Simulation summary

With PBEsol, we obtain for C8NbSi7 in P3m1 a mean atomic volume of 10.8 Å^3/atom. With HSE06+BSE, we obtain for C8H2F4O4 in C2/m (at 4.5 GPa) a lowest direct exciton binding energy of 2.655 eV, an energy of the first bright exciton of 3.280 eV and an index of refraction n at a wavelength of 589 nm accounting for electron-hole attraction of 1.794.